At the HSE06 level, V2Fe2PtNi3 (I4mm) (remark: doubtful: the run may have ended in a false, metastable or unconverged electronic or spin state) shows a magnetic moment per atom of 0.9 μB/atom.